{"compound": "amorphous InGaZnO4 generated with a cooling rate of 3 K/ps", "system": "In atom (bonded to 6 O; 2.78 Å from the defect) at an O vacancy (charge +2; the missing O was bonded to 2 In, 1 Ga and 1 Zn; nearest metals In at 2.0 Å, Zn at 2.1 Å, Ga at 2.3 Å, In at 2.8 Å and In at 2.8 Å)", "method": "r²SCAN", "remark": "not checked against measurements; a learned potential made the glass; includes a lasting rearrangement of the glass; without the cell's charged background, about 0.2 eV higher per unit of positive charge; with the core hole its sign may differ", "In 1s binding energy shift in the initial-state approximation, relative to the In mean in the pristine film [eV]": 0.12, "initial-state In 1s core-level binding energy shift relative to the same atom in the defect-free structure [eV]": 0.17}
{"compound": "amorphous multicomponent oxide with In, Ga and Zn cations in a mole ratio of 4:2:3", "system": "In atom (bonded to 6 O; 3.86 Å from the defect) at an O vacancy holding two H (charge +2; as one H on metal and a hydroxyl; the missing O was bonded to 2 In and 2 Ga; nearest metals Ga at 1.8 Å, Ga at 2.2 Å, In at 2.4 Å, In at 2.5 Å and Zn at 3.5 Å)", "method": "r²SCAN", "remark": "not checked against measurements; a learned potential made the glass; without the cell's charged background, about 0.2 eV higher per unit of positive charge; with the core hole its sign may differ", "In 1s binding energy shift in the initial-state approximation, relative to the In mean in the pristine film [eV]": 0.41, "initial-state In 1s core-level binding energy shift relative to the same atom in the defect-free structure [eV]": 0.39}
{"compound": "amorphous In-Zn oxide (In:Zn = 5:1)", "system": "In atom (neighbours O at 2.12, 2.13, 2.16, 2.18 and 2.34 Å; H at 1.98 Å; nearest metal In at 3.16 Å; 1.98 Å from the defect) at interstitial H (charge -1; as H on metal; nearest metals In at 2.0 Å, In at 2.0 Å, In at 2.7 Å, In at 3.1 Å and In at 3.2 Å)", "method": "r²SCAN", "remark": "not checked against measurements; a learned potential made the glass; usually not the lowest form at this charge; includes a lasting rearrangement of the glass; without the cell's charged background, about 0.2 eV higher per unit of positive charge; with the core hole its sign may differ", "In 1s binding energy shift in the initial-state approximation, relative to the In mean in the pristine film [eV]": 0.26, "initial-state In 1s core-level binding energy shift relative to the same atom in the defect-free structure [eV]": -0.15}
{"compound": "amorphous multicomponent oxide with In, Ga and Zn cations in a mole ratio of 3:1:1", "system": "In atom (neighbours O at 2.03, 2.03, 2.14, 2.23 and 2.23 Å; nearest metal Ga at 3.05 Å; 2.49 Å from the defect) at an O vacancy (charge +2; the missing O was bonded to 2 In and 2 Zn; nearest metals Zn at 2.2 Å, In at 2.4 Å, In at 2.5 Å, Zn at 2.7 Å and Ga at 3.4 Å)", "method": "r²SCAN", "remark": "not checked against measurements; a learned potential made the glass; without the cell's charged background, about 0.2 eV higher per unit of positive charge; with the core hole its sign may differ", "In 1s binding energy shift in the initial-state approximation, relative to the In mean in the pristine film [eV]": 0.35, "initial-state In 1s core-level binding energy shift relative to the same atom in the defect-free structure [eV]": 0.57}
{"compound": "amorphous In2O3", "system": "In atom (bonded to 5 O; 3.91 Å from the defect) at an O vacancy holding two H (charge +2; as one H on metal and a hydroxyl; the missing O was bonded to 4 In; nearest metals In at 2.0 Å, In at 2.1 Å, In at 2.7 Å, In at 2.8 Å and In at 3.8 Å)", "method": "r²SCAN", "remark": "not checked against measurements; a learned potential made the glass; without the cell's charged background, about 0.2 eV higher per unit of positive charge; with the core hole its sign may differ", "In 1s binding energy shift in the initial-state approximation, relative to the In mean in the pristine film [eV]": -0.13, "initial-state In 1s core-level binding energy shift relative to the same atom in the defect-free structure [eV]": 0.05}
{"compound": "amorphous In-Ga oxide (In:Ga = 3:1)", "system": "In atom (bonded to 5 O; to 6 O without the defect; 2.29 Å from the defect) at an O vacancy (charge +2; the missing O was bonded to 4 In; nearest metals In at 2.3 Å, In at 2.3 Å, In at 2.5 Å, In at 3.0 Å and In at 3.2 Å)", "method": "r²SCAN", "remark": "not checked against measurements; a learned potential made the glass; includes a lasting rearrangement of the glass; without the cell's charged background, about 0.2 eV higher per unit of positive charge; with the core hole its sign may differ", "In 1s binding energy shift in the initial-state approximation, relative to the In mean in the pristine film [eV]": 0.00, "initial-state In 1s core-level binding energy shift relative to the same atom in the defect-free structure [eV]": 0.59}
{"compound": "amorphous multicomponent oxide with In, Ga and Zn cations in a mole ratio of 2:1:1", "system": "In atom (bonded to 5 O; 2.95 Å from the defect) at interstitial H (charge -1; as a hydroxyl; nearest metals Zn at 2.1 Å, Zn at 2.3 Å, Ga at 2.3 Å, In at 2.7 Å and In at 3.0 Å)", "method": "r²SCAN", "remark": "not checked against measurements; a learned potential made the glass; it may ionize in a larger cell; metals trap two of the electrons, and in HSE06 such forms are almost never as stable as charge +1; without the cell's charged background, about 0.2 eV higher per unit of positive charge; with the core hole its sign may differ", "In 1s binding energy shift in the initial-state approximation, relative to the In mean in the pristine film [eV]": -0.28, "initial-state In 1s core-level binding energy shift relative to the same atom in the defect-free structure [eV]": -0.07}
{"compound": "amorphous indium zinc oxide with an atomic In:Zn ratio of 1:1", "system": "In atom (bonded to 6 O; 3.68 Å from the defect) at interstitial H (charge -1; as H on metal; nearest metals Zn at 1.7 Å, In at 1.9 Å, Zn at 2.5 Å, Zn at 3.2 Å and In at 3.3 Å)", "method": "r²SCAN", "remark": "not checked against measurements; a learned potential made the glass; usually not the lowest form at this charge; without the cell's charged background, about 0.2 eV higher per unit of positive charge; with the core hole its sign may differ", "In 1s binding energy shift in the initial-state approximation, relative to the In mean in the pristine film [eV]": -0.03, "initial-state In 1s core-level binding energy shift relative to the same atom in the defect-free structure [eV]": -0.48}
{"compound": "amorphous indium zinc oxide with an atomic In:Zn ratio of 2:1", "system": "In atom (neighbours O at 2.11, 2.14, 2.20, 2.21, 2.22 and 2.28 Å; nearest metal In at 3.17 Å), non-defective cell, melt-quench realization 2", "method": "r²SCAN", "remark": "not checked against measurements; a learned potential made the glass", "In 1s binding energy shift in the initial-state approximation, relative to the In mean in the pristine film [eV]": 0.04}
{"compound": "amorphous multicomponent oxide with In, Ga and Zn cations in a mole ratio of 4:1:1", "system": "In atom (bonded to 5 O; 3.65 Å from the defect) at interstitial H (charge -1; as a hydroxyl; nearest metals In at 2.4 Å, Zn at 2.5 Å, In at 2.5 Å, In at 2.8 Å and In at 2.9 Å)", "method": "r²SCAN", "remark": "not checked against measurements; a learned potential made the glass; metals trap two of the electrons, and in HSE06 such forms are almost never as stable as charge +1; includes a lasting rearrangement of the glass; without the cell's charged background, about 0.2 eV higher per unit of positive charge; with the core hole its sign may differ", "In 1s binding energy shift in the initial-state approximation, relative to the In mean in the pristine film [eV]": -0.04, "initial-state In 1s core-level binding energy shift relative to the same atom in the defect-free structure [eV]": 0.00}
{"compound": "amorphous indium gallium oxide with an atomic In:Ga ratio of 1:5", "system": "In atom (with a share of the trapped electrons; neighbours O at 2.18, 2.18, 2.45 and 2.53 Å; nearest metal Ga at 2.67 Å; 3.57 Å from the defect) at interstitial H (charge -1; as a hydroxyl; nearest metals Ga at 2.5 Å, Ga at 2.5 Å, Ga at 2.7 Å, Ga at 3.0 Å and Ga at 3.1 Å)", "method": "r²SCAN", "remark": "not checked against measurements; a learned potential made the glass; metals trap two of the electrons, and in HSE06 such forms are almost never as stable as charge +1; includes a lasting rearrangement of the glass; without the cell's charged background, about 0.2 eV higher per unit of positive charge; with the core hole its sign may differ", "In 1s binding energy shift in the initial-state approximation, relative to the In mean in the pristine film [eV]": 0.04, "initial-state In 1s core-level binding energy shift relative to the same atom in the defect-free structure [eV]": 0.04}
{"compound": "amorphous multicomponent oxide with In, Ga and Zn cations in a mole ratio of 1:2:1", "system": "In atom (neighbours O at 2.03, 2.08, 2.12, 2.12 and 2.25 Å; nearest metal Ga at 3.00 Å; 2.3 Å from the defect) at an O vacancy (charge +2; the missing O was bonded to 3 In; nearest metals In at 2.3 Å, In at 2.5 Å, In at 2.7 Å, Ga at 3.3 Å and Ga at 3.9 Å)", "method": "r²SCAN", "remark": "not checked against measurements; a learned potential made the glass; without the cell's charged background, about 0.2 eV higher per unit of positive charge; with the core hole its sign may differ", "In 1s binding energy shift in the initial-state approximation, relative to the In mean in the pristine film [eV]": 0.04, "initial-state In 1s core-level binding energy shift relative to the same atom in the defect-free structure [eV]": 0.85}
{"compound": "amorphous multicomponent oxide with In, Ga and Zn cations in a mole ratio of 10:1:1", "system": "In atom (bonded to 5 O; to 6 O without the defect; 2.33 Å from the defect) at an O vacancy (charge 0; the missing O was bonded to 3 In; nearest metals In at 2.0 Å, In at 2.1 Å, In at 2.3 Å, In at 2.9 Å and Zn at 3.2 Å)", "method": "r²SCAN", "remark": "not checked against measurements; a learned potential made the glass; it may ionize in a larger cell; with the core hole its sign may differ", "In 1s binding energy shift in the initial-state approximation, relative to the In mean in the pristine film [eV]": 0.31, "initial-state In 1s core-level binding energy shift relative to the same atom in the defect-free structure [eV]": 0.49}
{"compound": "amorphous In-Ga-Zn oxide (In:Ga:Zn = 3:1:2)", "system": "In atom (bonded to 4 O and 1 H; to 5 O without the defect; 1.88 Å from the defect) at interstitial H (charge -1; as H on metal; nearest metals Zn at 1.7 Å, In at 1.9 Å, In at 2.8 Å, Zn at 3.0 Å and Zn at 3.2 Å)", "method": "r²SCAN", "remark": "not checked against measurements; a learned potential made the glass; usually not the lowest form at this charge; includes a lasting rearrangement of the glass; without the cell's charged background, about 0.2 eV higher per unit of positive charge; with the core hole its sign may differ", "In 1s binding energy shift in the initial-state approximation, relative to the In mean in the pristine film [eV]": 0.42, "initial-state In 1s core-level binding energy shift relative to the same atom in the defect-free structure [eV]": 0.12}
{"compound": "amorphous multicomponent oxide with In, Ga and Zn cations in a mole ratio of 2:2:1", "system": "In atom (bonded to 5 O; to 6 O without the defect; 3.29 Å from the defect) at interstitial H (charge -1; as a hydroxyl; nearest metals Ga at 2.4 Å, Zn at 2.4 Å, Ga at 2.6 Å, In at 2.8 Å and Zn at 2.9 Å)", "method": "r²SCAN", "remark": "not checked against measurements; a learned potential made the glass; it may ionize in a larger cell; metals trap two of the electrons, and in HSE06 such forms are almost never as stable as charge +1; without the cell's charged background, about 0.2 eV higher per unit of positive charge; with the core hole its sign may differ", "In 1s binding energy shift in the initial-state approximation, relative to the In mean in the pristine film [eV]": 0.16, "initial-state In 1s core-level binding energy shift relative to the same atom in the defect-free structure [eV]": -0.09}
{"compound": "amorphous multicomponent oxide with In, Ga and Zn cations in a mole ratio of 1:3:2", "system": "In atom (neighbours O at 2.09, 2.11, 2.16, 2.16, 2.24 and 2.32 Å; nearest metal Ga at 2.91 Å), non-defective cell, melt-quench realization 3", "method": "r²SCAN", "remark": "not checked against measurements; a learned potential made the glass", "In 1s binding energy shift in the initial-state approximation, relative to the In mean in the pristine film [eV]": -0.22}
{"compound": "amorphous multicomponent oxide with In, Ga and Zn cations in a mole ratio of 5:1:6", "system": "In atom (bonded to 5 O; 3.00 Å from the defect) at an O vacancy (charge +2; the missing O was bonded to 3 In; nearest metals In at 2.3 Å, In at 2.5 Å, In at 3.0 Å, In at 3.2 Å and In at 3.3 Å)", "method": "r²SCAN", "remark": "not checked against measurements; a learned potential made the glass; includes a lasting rearrangement of the glass; without the cell's charged background, about 0.2 eV higher per unit of positive charge; with the core hole its sign may differ", "In 1s binding energy shift in the initial-state approximation, relative to the In mean in the pristine film [eV]": 0.05, "initial-state In 1s core-level binding energy shift relative to the same atom in the defect-free structure [eV]": -0.14}